Simulation summary

Ni2Zn5 (P4/mbm, #127) was studied in DFT (r2SCAN), where its mean Ni Bader volume equals 12.5 Å3 and its mean Zn Bader volume equals 13.3 Å3.

SrTeO4 (Pbcn, #60) was studied in DFT (r2SCAN), where its mean Sr Bader volume equals 17.9 Å3, its mean Te Bader volume equals 8.9 Å3 and its mean O Bader volume equals 16.5 Å3.

p-dichlorobenzene (C6H4Cl2) (P2_1/c, #14) was studied in r2SCAN+rVV10, where its mean C Bader volume equals 10.3 Å3, its mean H Bader volume equals 6.2 Å3 and its mean Cl Bader volume equals 29.7 Å3.

MgRhSn3 (C2/m, #12) was studied in DFT (r2SCAN), where its mean Mg Bader volume equals 7.2 Å3, its mean Rh Bader volume equals 25.7 Å3 and its mean Sn Bader volume equals 27.3 Å3.